{"compound": "isolated system of one neutral molybdenum atom and one neutral cadmium atom", "system": "lowest state identified, atoms colliding head-on, vs. initial relative kinetic energy", "method": "scalar-relativistic r²SCAN", "remark": "not checked against measurements", "closest-approach distance at 1000 eV [angstrom]": 0.697, "closest-approach distance at 3000 eV [angstrom]": 0.4947}
{"compound": "an isolated pair of neutral Cs and W atoms", "system": "lowest electronic state found, head-on collision, by centre-of-mass energy", "method": "scalar-relativistic r²SCAN", "remark": "not checked against measurements; lacks spin-orbit coupling, which matters here", "closest-approach distance at 1 eV [angstrom]": 2.330, "closest-approach distance at 3 eV [angstrom]": 2.132, "closest-approach distance at 10 eV [angstrom]": 1.859, "closest-approach distance at 30 eV [angstrom]": 1.586, "closest-approach distance at 100 eV [angstrom]": 1.284}
{"compound": "isolated system of one neutral xenon atom and one neutral tungsten atom", "system": "lowest state identified, atoms colliding head-on, vs. initial relative kinetic energy", "method": "scalar-relativistic r²SCAN", "remark": "not checked against measurements; lacks spin-orbit coupling, which matters here", "closest-approach distance at 1 eV [angstrom]": 2.489, "closest-approach distance at 3 eV [angstrom]": 2.222, "closest-approach distance at 10 eV [angstrom]": 1.890, "closest-approach distance at 30 eV [angstrom]": 1.604, "closest-approach distance at 100 eV [angstrom]": 1.290}
{"compound": "isolated system of one neutral carbon atom and one neutral osmium atom", "system": "lowest state identified, atoms colliding head-on, vs. initial relative kinetic energy", "method": "scalar-relativistic CCSD(T)", "remark": "not checked against measurements; lacks spin-orbit coupling, which matters here", "closest-approach distance at 1 eV [angstrom]": 1.289, "closest-approach distance at 3 eV [angstrom]": 1.255, "closest-approach distance at 10 eV [angstrom]": 1.169, "closest-approach distance at 30 eV [angstrom]": 1.031, "closest-approach distance at 100 eV [angstrom]": 0.836}
{"compound": "an isolated pair of neutral Ba and Hg atoms", "system": "lowest electronic state found, head-on collision, by centre-of-mass energy", "method": "scalar-relativistic PBE0", "remark": "not checked against measurements", "closest-approach distance at 1 eV [angstrom]": 2.702, "closest-approach distance at 3 eV [angstrom]": 2.341, "closest-approach distance at 10 eV [angstrom]": 1.947, "closest-approach distance at 30 eV [angstrom]": 1.623, "closest-approach distance at 100 eV [angstrom]": 1.304, "closest-approach distance at 300 eV [angstrom]": 1.045}
{"compound": "isolated system of one neutral oxygen atom and one neutral argon atom", "system": "lowest state identified, atoms colliding head-on, vs. initial relative kinetic energy", "method": "scalar-relativistic CCSD(T)", "remark": "not checked against measurements", "closest-approach distance at 1000 eV [angstrom]": 0.3438, "closest-approach distance at 3000 eV [angstrom]": 0.2098}
{"compound": "an isolated pair of neutral Si and W atoms", "system": "lowest electronic state found, head-on collision, by centre-of-mass energy", "method": "scalar-relativistic LDA", "remark": "not checked against measurements; lacks spin-orbit coupling, which matters here", "closest-approach distance at 1 eV [angstrom]": 1.695, "closest-approach distance at 3 eV [angstrom]": 1.631, "closest-approach distance at 10 eV [angstrom]": 1.486, "closest-approach distance at 30 eV [angstrom]": 1.284, "closest-approach distance at 100 eV [angstrom]": 1.028}
{"compound": "isolated system of one neutral potassium atom and one neutral vanadium atom", "system": "lowest state identified, atoms colliding head-on, vs. initial relative kinetic energy", "method": "scalar-relativistic r²SCAN", "remark": "not checked against measurements", "closest-approach distance at 1000 eV [angstrom]": 0.4807, "closest-approach distance at 3000 eV [angstrom]": 0.3195}